{"compound": "I9 In4 K5", "space_group": "I4/mmm", "method": "r2SCAN+rVV10", "ΔHf [eV atom⁻¹]": -1.15}
{"compound": "Co2 Cu1 Ge1 Hf1 In1 Sn1 Ta2", "space_group": "P3m1", "system": "(112̄0) surface plane, treated as non-magnetic", "method": "r²SCAN", "surface energy [J m⁻²]": 2.21}
{"compound": "Br1 P1 Zn2", "space_group": "I4̄2d", "method": "evGW0", "calculated VBM–CBM gap [eV]": 3.24}
{"compound": "uzonite (As₄S₅)", "method": "r2SCAN+rVV10", "shear modulus [GPa]": 9, "modulus of elasticity [GPa]": 21}
{"compound": "Al3 Ge3 N1 Na4 O14", "space_group": "Cc", "method": "derived from HSE06, and from the study of self-trapping (r2SCAN, with the carrier's self-interaction removed), with any spin-orbit correction", "calculated conduction band minimum relative to the small hole polaron level, with any spin-orbit correction to Eg [eV]": 1.72}
{"compound": "Ge1 Tc1", "space_group": "P2₁3", "method": "r²SCAN", "ΔHf [eV atom⁻¹]": -0.16}
{"compound": "Ge1 Li5 S2", "space_group": "P3̄m1", "system": "neutral S vacancy (V_S)", "method": "r2SCAN+rVV10", "change in total cell magnetization due to one vacancy [μ_B]": 0.00}
{"compound": "I6 Pb1 Sn2", "space_group": "P3̄1m", "system": "Tl replacing Pb (Tl_Pb)", "method": "r2SCAN+rVV10, against HSE06's band edges", "remark": "relaxed again to a c axis 8% shorter than its try's", "acceptor level above the VBM [eV]": 0.40, "distance of the deepest charge transition level from the closer band edge [eV]": 0.40, "defect-related photoluminescence (PL) peak energy [eV]": 1.51, "classical barrier for nonradiative carrier capture [eV]": 1.19}
{"compound": "Be1 Cu1 Te2", "space_group": "P3̄m1", "method": "optB86b-vdW", "ρ [g cm⁻³]": 5.69, "E_hull (compound itself excluded from the hull) [meV atom⁻¹]": 111, "electronic density of states at the Fermi level N(EF) [per eV per atom]": 0.65}
{"compound": "Bi2 O48 Sn17 Ti5", "space_group": "P1", "method": "r2SCANh", "ΔHf [eV atom⁻¹]": -2.08}
{"compound": "Ba1 F6 Ir1", "space_group": "R3̄", "method": "HSE06", "ΔHf [eV atom⁻¹]": -2.62}
{"compound": "O7 P2 Si1", "space_group": "P6₃/m", "system": "(101̄1) surface plane", "method": "r2SCAN+rVV10", "surface energy [J m⁻²]": 1.28}
{"compound": "Ga3 Mo6 N4", "space_group": "P6̄m2", "method": "r²SCAN", "shear modulus [GPa]": 127, "modulus of elasticity [GPa]": 325}
{"compound": "Ag14 Ga7 In6 O28 Tl1", "space_group": "P3̄", "method": "r2SCANh", "cell volume per atom [Å3/atom]": 13.3}
{"compound": "Na2Sr3(O2)4", "space_group": "P-1", "method": "derived from HSE06, and from the study of self-trapping (r2SCAN, with the carrier's self-interaction removed), with any spin-orbit correction", "calculated conduction band minimum relative to the small hole polaron level, with any spin-orbit correction to Eg [eV]": 2.20}
{"compound": "Ag1 Hg1 Pd4 Y1", "space_group": "Cmmm", "system": "(010) surface plane, slab: large", "method": "RPBE", "O adsorption energy (RPBE) [eV]": 2.59}
{"compound": "Ge1 Se1", "space_group": "Cc", "system": "(112̄) surface plane", "method": "r2SCAN+rVV10", "surface energy [J m⁻²]": 0.42}
{"compound": "As6 K14 O1 Zn3", "space_group": "R3̄", "method": "r2SCAN+rVV10", "ΔHf [eV atom⁻¹]": -0.61}
{"compound": "Fe1 Ni7 O8", "space_group": "Fm3̄m", "method": "r2SCANh", "total magnetic moment per atom [μB/atom]": 0.12}
{"compound": "MnTiO4", "space_group": "Cmmm", "system": "species: H2", "method": "r2SCAN+U", "energy liberated on incorporation of H₂ [eV per molecule]": 2.50, "first-step gravimetric H₂ capacity [%]": 0.60}
{"compound": "Th1 Y3", "space_group": "Pnma", "method": "r²SCAN", "ρ [g cm⁻³]": 6.27, "cohesive energy (E_coh) [eV atom⁻¹]": 4.50}
{"compound": "Sc4InN5", "space_group": "I4/m", "method": "a fit to the RPA's screening (on r2SCAN's bands)", "screening parameter μ [Å⁻¹]": 1.48}
{"compound": "In11 O26 Rb12 Sc3", "space_group": "R3", "method": "r²SCAN", "ρ [g cm⁻³]": 5.85, "E_hull (compound itself excluded from the hull) [meV atom⁻¹]": 38, "cohesive energy (E_coh) [eV atom⁻¹]": 4.30}
{"compound": "Al3 C8 V12", "space_group": "P6₃/mcm", "system": "neutral C vacancy (Vac_C), carbon chemical potential at its upper limit", "method": "r²SCAN", "formation energy E_f [eV]": 1.74}
{"compound": "Ga3 Li1 Mg1 Se6 Si1 Te2", "space_group": "P1", "method": "HSE06", "calculated VBM–CBM gap [eV]": 2.84}
{"compound": "Hf1 Hg1", "space_group": "P4/mmm", "method": "r²SCAN", "ΔHf [eV atom⁻¹]": -0.08}
{"compound": "KNd2CuS4", "space_group": "Cmcm", "method": "HSE06", "remark": "4f levels left out", "calculated VBM–CBM gap [eV]": 1.80}
{"compound": "Tm5GaTe4", "space_group": "C2/m", "method": "r²SCAN", "remark": "4f moments left out", "total magnetic moment per atom [μB/atom]": 0.00}
{"compound": "Bi1 Pt63", "space_group": "Fm3̄m", "method": "r²SCAN", "ρ [g cm⁻³]": 21.04, "E_hull (compound itself excluded from the hull) [meV atom⁻¹]": 16, "cohesive energy (E_coh) [eV atom⁻¹]": 5.62, "electronic density of states at the Fermi level N(EF) [per eV per atom]": 1.66}
{"compound": "Cr1 Nb4 Sb4", "space_group": "I4/m", "method": "r²SCAN", "shear modulus [GPa]": 52, "modulus of elasticity [GPa]": 131}
{"compound": "Al1 Fe4 Ir3", "space_group": "P2₁/m", "method": "r²SCAN", "site magnetic moment (max.) [μ_B]": 3.30, "saturation magnetization [T]": 1.55, "absolute value of the spin polarization at EF [%]": 22, "energy change from FM to the most stable non-FM ordering [meV per magnetic atom]": 33}
{"compound": "Mn3Nb8O16", "space_group": "P-1", "method": "r²SCAN", "total magnetic moment per atom [μB/atom]": 0.00}